Simulation summary

compound; space group; method; remark; mean electron mass [electron masses]
Ba4Tl3InBi4; Cm, monoclinic; HSE; doubtful; 0.25